crystal; symmetry; theory; remark; result
Ti2NbIr5; Pbam; r2SCAN meta-GGA; -; "avg. Bader vol. (Ti) 8.7 Å^3; avg. Bader vol. (Nb) 12.0 Å^3; avg. Bader vol. (Ir) 18.1 Å^3"
InP5; Pmc21; r2SCAN+rVV10; -; "hole eff. mass (a direction) 0.51 m_e; c-axis hole effective mass 0.78 m_e; b-axis hole effective mass 1.5 m_e"
indium gallium sulfide InGaS2; C2/c; r2SCAN+rVV10; -; E_f -0.66 eV per atom
Zr-Nb-Co compound ZrNb3Co8; P3m1; r2SCAN meta-GGA; -; E_f -0.09 eV per atom
Sr-Mg-Ru-Ga compound SrMg2RuGa; P4/mmm; r2SCAN meta-GGA; -; "real relative permittivity (n² − k²) at 633 nm 6.6; imaginary part of the dielectric function at 633 nm 12"
scandium vanadium phosphide ScVP; Pnma; r2SCAN meta-GGA; -; "V–P nearest-neighbor distance 2.44 Å; Sc–P nearest-neighbor distance 2.67 Å"
Hf-Cu-Ga compound HfCu2Ga2; I4/mmm; r2SCAN meta-GGA; -; "shortest Ga–Ga bond length 2.35 Å; Cu–Ga nearest-neighbor distance 2.38 Å; Hf–Ga nearest-neighbor distance 2.95 Å"
Zr4ZnC2S; P-6m2; r2SCAN meta-GGA; -; "R(450 nm) 42 %; R(550 nm) 38 %; R(633 nm) 44 %; R(650 nm) 45 %"
YCuBC; P4/nmm; r2SCAN meta-GGA; -; "interband part of Im ε(ω) at a photon energy of 3 eV 10; interband part of Im ε(ω) at a photon energy of 5 eV 4.5"
AgMnTeO6; P-31c; r2SCAN meta-GGA; -; "zz component of the Ag electric-field-gradient tensor in its principal axis system -0.62 ×10²¹ V/m²; Ag quadrupolar asymmetry parameter η_Q 0.00; zz component of the Mn electric-field-gradient tensor in its principal axis system -0.05 ×10²¹ V/m²; Mn quadrupolar asymmetry parameter η_Q 0.00; magnitude of e²qQ/h at the Mn site 0.427 MHz; highest nuclear quadrupole resonance frequency of manganese 0.128 MHz"
Sc-Bi compound Sc4Bi3; I-43d; r2SCAN+rVV10; metallic, and in good metals electrons carry most of the heat; "B/G 1.98; longitudinal sound velocity v_L 3.90 km/s; v_t 2.14 km/s; average elastic wave velocity v_m 2.39 km/s; Debye temperature θ_D 243 K; minimum lattice thermal conductivity 0.53 W/m-K"
Ti-Mo-Ni compound TiMoNi14; P4/mmm; r2SCAN meta-GGA; -; V/N 11.0 A^3/atom